Crystal & Space group & Case & Method & Remark & Result \\
\hline
Co6ZrSi4 & P-6m2 & neutral Si-on-Co antisite (12-fold site), 33-atom cell & TASK & - & density of states within about 0.4 eV of the Fermi level 0.554 states/eV per atom \\
CaCuBi & P4/nmm & tin atom occupying a bismuth lattice site ($\mathrm{Sn_{Bi}}$), 1 of 8 replaced & DFT-HSE06 & - & density of states within about 0.4 eV of the Fermi level 0.123 states/eV per atom \\
PtPd$_{2}$Ag$_{3}$ & P$\bar{3}$m1 & copper atom occupying a palladium lattice site ($\mathrm{Cu_{Pd}}$) (next to 6 Ag and 6 Pd), 8.33% Cu substitution & SOGGA & doubtful & density of states within about 0.4 eV of the Fermi level 0.629 states/eV per atom \\
VMo$_{2}$CrN$_{4}$ & P3m1 & tantalum atom occupying a vanadium lattice site ($\mathrm{Ta_{V}}$), 1 of 4 replaced & DFT-PBEsol & - & density of states within about 0.4 eV of the Fermi level 0.422 states/eV per atom; net spin moment of the cell 0.019 μB \\
Ni2AuCuSn4 & P-3m1 & - & DFT-r2SCAN & - & density of states within about 0.4 eV of the Fermi level 0.421 states/eV per atom \\
HfZrGe$_{2}$As$_{2}$ & P4mm & phosphorus atom occupying an arsenic lattice site ($\mathrm{P_{As}}$) (5-fold site), 1 of 8 replaced & BLYP & - & density of states within about 0.4 eV of the Fermi level 0.337 states/eV per atom \\
Y$_{5}$Ni$_{2}$Te & Fmmm & neutral nickel vacancy ($\mathrm{V_{Ni}}$), 32 atoms per supercell & DFT-HSE06 & - & density of states within about 0.4 eV of the Fermi level 0.701 states/eV per atom \\
Ca$_{2}$Ir$_{4}$ZnP$_{3}$ & P$\bar{4}$m2 & neutral iridium vacancy ($\mathrm{V_{Ir}}$) (site 3 of 3), 30 atoms per supercell & DFT-r2SCAN & - & density of states within about 0.4 eV of the Fermi level 0.330 states/eV per atom \\